Calculations on MgSr₂S₃ (space group #164) with SCAN (remark: doubtful: it includes the strain energy of another functional's geometry) yield a formation energy from the elements of -2.17 eV/atom.
Calculations on Hf2As (space group I4/mmm) with r2SCAN yield a formation energy from the elements of -0.62 eV/atom.
Calculations on AlYScMg (space group #216) with r2SCAN yield a formation energy from the elements of -0.31 eV/atom.
Calculations on AuPdV₂S₄ (space group #164) with r2SCAN+SOC yield a formation energy from the elements of -0.85 eV/atom.
With HSE06, we obtain for Ga₄AlN₃O₃ (space group #25) a formation energy from the elements of -1.29 eV/atom.
Calculations on GaRbPH (space group #186) with PET-OMAD-S+D3(BJ) (machine-learned potential) yield a formation energy from the elements of -0.41 eV/atom.
With HSE06, we obtain for In4NSb2As (space group Pmm2) a formation energy from the elements of 0.02 eV/atom.
Calculations on Cu₂MoTi₃ (space group #164) with rev-vdW-DF2 (remark: doubtful: it includes the strain energy of another functional's geometry) yield a formation energy from the elements of -0.12 eV/atom.
With PBEsol, we obtain for PtCo₄Ti (space group #216) a formation energy from the elements of -0.28 eV/atom.
With LDA, we obtain for GaMoOI₄ (space group #5) (remark: doubtful: it includes the strain energy of another functional's geometry) a formation energy from the elements of -0.90 eV/atom.
Calculations on delafossite AlAgO₂ (space group #166) with r2SCAN+D3(BJ) (remark: doubtful: it includes the strain energy of another functional's geometry) yield a formation energy from the elements of -2.26 eV/atom.
Calculations on GaY₄Si₃ (space group #8) with r2SCAN yield a formation energy from the elements of -0.90 eV/atom.